First-principles data

At the r2SCAN level, the point defect B_Hf in m-hafnium oxide (net magnetization 1 μB (q = 0), 0 μB (q = -1)) (remark: it has rearranged away from the named sites; this method missed its lab check) shows a transition level above valence band (0/-1) of 0.21 eV and a transition level below conduction band (0/-1) of 4.38 eV.
At the HSE06 (relaxed in HSE06) level, N-doped amorphous Ga-Zn-O (one N_O, Ga:Zn = 5:1) (on a threefold-coordinated O site with Ga neighbors at 1.84, 1.92 and 1.96 Å in the pristine host) (remark: a learned potential made the glass; not checked against measurements, and a related check on crystals missed; the RPA puts such levels lower in energy; one site in one model) shows a transition level below conduction band (+1/-1) of 1.61 eV.
At the HSE06 on r2SCAN geometries level, a Zn atom (bonded to 4 O at 1.87 to 2.07 Å) in low-density a-InGaZnO4 (ρ = 4.75 g/cm³) (quenched sample no. 6, free of defects) (remark: such values missed their lab check; a learned potential made the glass; the sign means little, as η is near 1) shows a quadrupole coupling C_Q of ⁶⁷Zn of 24.5 MHz.
According to r2SCAN with HSE06 band edges, the point defect Te_Ge in diamond-cubic germanium (Fd-3m, no. 227) (remark: an unsure finite-size correction; spin-orbit coupling matters here, and is left out; this method missed its lab check) has a transition level above valence band (+2/+1) of 0.43 eV, a transition level below conduction band (+2/+1) of 0.33 eV, a transition level above valence band (+1/0) of 0.76 eV and a transition level below conduction band (+1/0) of 0.00 eV. Measurements on Ge (Fd-3m) find a defect level below the conduction band of 0.3 eV (for Te, donor, second of two levels), a defect level below the conduction band of 330 meV (for Te, substitutional double donor, singly ionised state D+ (+/++)) and a defect level below the conduction band of 0.1 eV (for Te, donor).
According to rev-vdW-DF2, SiO* on Al/Rh-terminated RhAl(110) (remark: this method missed its lab check) has an adsorption energy (negative if bound) of -2.79 eV and a formation energy (against H2O(g), SiH4(g) and H2(g)) of -1.48 eV.
At the binary-encounter-Bethe (BEB) theory on Hartree-Fock orbitals with an ωB97M-V threshold level, gaseous AsCl2(NEt2) (name: dichloro(diethylamino)arsine) (remark: not checked against measurements) shows a total electron-impact ionization cross section at 70 eV of 21.9 Å², a total electron-impact ionization cross section at 100 eV of 21.3 Å², a total electron-impact ionization cross section at 200 eV of 16.7 Å², a total electron-impact ionization cross section at 500 eV of 9.68 Å² and a total electron-impact ionization cross section at 1000 eV of 5.83 Å².
According to RPBE, Ir_6 on O-terminated TiN(111), O filling every site of the next N layer (most stable cluster geometry obtained, surface reaction not included) (remark: the same calculation in r2SCAN+rVV10 missed its lab check; an idealized termination) has an energy per atom relative to the bulk metal of 2.54 eV and a binding energy per atom against free atoms (positive if bound) of 3.99 eV.
According to RPBE on rescaled r2SCAN geometries, O at a vacancy trap on the Pd sublattice of palladium silicide (Pd2Si) (P-62m, no. 189) (energetically most favorable Pd site) (remark: not checked against measurements; the whole cell distorts, so it may depend much on the cell's size) has a log10 of the vacancies per host atom needed to trap half of the O (100 °C) of -14.3, a log10 of the vacancies per host atom needed to trap half of the O (400 °C) of -7.8 and a log10 of the vacancies per host atom needed to trap half of the O (800 °C) of -4.8.
According to r2SCAN, a Zn atom (bonded to 4 O and 1 H; to 4 O without the defect; 1.82 Å from the defect) at interstitial H (charge -1; as H on metal; nearest metals In at 1.8 Å, Zn at 1.8 Å, Ga at 2.8 Å, In at 2.9 Å and Zn at 3.0 Å) in amorphous In-Ga-Zn oxide (In:Ga:Zn = 4:2:3) (remark: not checked against measurements; a learned potential made the glass; usually not the lowest form at this charge; without the cell's charged background, about 0.2 eV higher per unit of positive charge; with the core hole its sign may differ) has an initial-state Zn 1s binding-energy shift (relative to its element's mean in the defect-free film) of 0.30 eV and an initial-state Zn 1s binding-energy shift (relative to the same atom without the defect) of 0.16 eV.
According to scalar-relativistic PBE0, a free pair of neutral potassium and zirconium atoms (energies in the center-of-mass system, classical scattering by the repulsive branch of the lowest state identified) (remark: not checked against measurements) has a momentum-transfer cross section (at 100 eV) of 4.27 Å², a momentum-transfer cross section (at 300 eV) of 2.52 Å², a momentum-transfer cross section (at 1000 eV) of 1.27 Å² and a momentum-transfer cross section (at 3000 eV) of 0.606 Å².
According to harmonic transition-state theory on optB88-vdW//rev-vdW-DF2, the dissociation of adsorbed Mo(PF3)5 into adsorbed Mo(PF3)4 and PF3 on the Si-terminated Mo3Si(110) surface (remark: the same calculation in rev-vdW-DF2 missed its lab check on barriers; a ligand is bound by another atom than usual) has a log10 of the forward rate constant in s⁻¹ (200 °C) of 12.2, a log10 of the forward rate constant in s⁻¹ (300 °C) of 12.2 and a log10 of the forward rate constant in s⁻¹ (400 °C) of 12.2.
According to HSE06, the point defect Fe_i in 4H-silicon carbide (P63mc, no. 186) (4H polytype, charge +1, spin 3/2, about C3v symmetry, nucleus: Si with 4 C at 1.86 to 1.88 Å, 3.93 Å from the atom with the most spin, mean of 3 alike) (remark: the isotropic part lacks core polarization) has an isotropic ²⁹Si hyperfine coupling a of -10.9 MHz and an axial ²⁹Si hyperfine coupling b (A∥ = a + 2b) of -1.20 MHz.
According to r2SCAN+rVV10, monoclinic P21/c Hf0.5Zr0.5O2 with 6.25% cation-site Y doping and 1.56% of O sites vacant for charge compensation (epitaxially strained to the (001) plane of the polar phase at -3% biaxial strain, in its own lowest-energy orientation, single Hf15Zr15Y2O63 SQS) has a density of 8.060 g/cm³ and an effective polar phonon frequency of 369 cm-1.
According to r2SCAN on r2SCAN+rVV10 geometries, a surface O atom (bonded to O and 3 Zr; 1.1 Å below the adsorbate-free surface's top heavy atom) beside reacted F2 (split into 2 × F (on Zr)) on (-111)-oriented monoclinic ZrO2 after surface hydroxylation (4.5 × 10¹⁴ OH/cm² in bridging sites) (θ = 0.75 nm⁻²) (remark: other products may be lower) has a Bader charge of O (ground state) of -0.71 e.
According to HSE06 on r2SCAN+rVV10 geometries, GaN with dual cation substitution by Zn (12.5%) and Ti (12.5%) in the layered-hexagonal (h-BN-type) phase, layers held planar (zero pressure, one Ga36Zn6Ti6N48 SQS) (remark: not checked against measurements) has a highest filled level relative to the wurtzite phase's (aligned at the anions) of 0.35 eV and a lowest empty level relative to the wurtzite phase's (aligned at the anions) of 0.35 eV.
According to RPBE, an Ag adatom on Al(111) (before reaction with the surface) (remark: the same calculation in r2SCAN+rVV10 missed its lab check) has a binding energy against the free atom (positive if bound) of 1.76 eV.
According to ωB97X-D3(BJ), the initial complex of MoO2Cl2 with Al(CH3)3 on the gas-phase ligand-exchange pathway to MoO2(CH3)Cl + Al(CH3)2Cl (total electron spin 0) has a Al-Cl distance (bond that the reaction forms) of 3.86 Å and a Al-Cl Mayer bond order (bond that the reaction forms) of 0.00.
According to PBEsol on r2SCAN geometries, Re_i in amorphous Ti42C17N41 (optimized from starting points in the largest free-volume pockets, avg. over sites) (remark: the same calculation in r2SCAN missed its lab check; a learned potential made the glass; single hops understate the barrier to diffusion) has a barrier of the easiest single hop of 1.12 eV and a solution energy at the easiest hop's saddle (against bulk Re) of 1.91 eV.
At the rev-vdW-DF2 level, the band of the symmetric Sn-H stretch of SnH3 bonded to Si (one mode per cell) at the reacting site after the step SnH4(g) → SnH3* + H* (at an adatom and the nearest rest atom (bare Si and bare Si)) on clean Si(111)-2×2 with adatoms (1.5 nm² cell) (remark: not checked against measurements; the product may have lower forms) shows an infrared intensity (per cell, field normal to the surface) of 42 km/mol.
At the HISS level, oxygen vacancy (V_O) in amorphous indium gallium oxide with In:Ga = 1:2 (realization no. 6 of the 180-atom cell, electron chemical potential at the CBM, atomic reference ½O2) (remark: a learned potential made the glass; not checked against measurements; the highest saddle's energy is only estimated; corrected for the glass's own relaxation) shows a lowest formation energy plus long-range migration barrier (charge +2) of 5.23 eV.
According to r2SCAN-D4//ωB97X-D3(BJ), the CFClI + Br⁺ + 2e⁻ channel in the electron ionization of gas-phase CFClBrI has a thermochemical threshold energy at 0 K of 14.15 eV.
At the HSE06 level, the point defect Ir_B in h-boron nitride (chemical potentials referenced to the elemental phases) (remark: a hybrid suits this metal reservoir poorly; not checked against measurements) shows a formation energy with Fermi level in mid gap of 8.37 eV, a most stable charge with Fermi level in mid gap of 0.00 e, a formation energy with Fermi level at valence band top (charge +2) of 6.56 eV, a formation energy with Fermi level at valence band top (charge +1) of 6.82 eV, a formation energy with Fermi level at valence band top (charge 0) of 8.37 eV and a formation energy with Fermi level at valence band top (charge -1) of 12.17 eV.
At the r2SCAN level, the point defect Sc_Al in wurtzite aluminum nitride shows a Bader charge of the Sc atom (defect charge 0) of 1.88 e.
At the r2SCAN ΔSCF on HSE06 geometries level, a Si atom (bonded to 4 O at 1.60 to 1.62 Å; 6.1 Å into the amorphous SiO2 from the interface) in a stack of SiO2 on (001) silicon (model 4) (remark: atoms' shifts narrowly missed their lab check; one small model of the interface; the frozen core made Si's shifts 12% too large in test molecules; includes this model's interface dipole) shows a core-level Si 2p binding-energy shift (relative to the mean line inside the Si) of 4.36 eV.